Simulation summary

With PBEsol, we obtain for Zn_Al at the Σ5(310)[001] STGB in RuAl (CsCl structure) (solute concentration per unit boundary area: 1.18 nm⁻²) (remark: not checked against measurements) a segregation energy relative to the equivalent site in bulk RuAl (negative if bound), most stable site of -0.67 eV.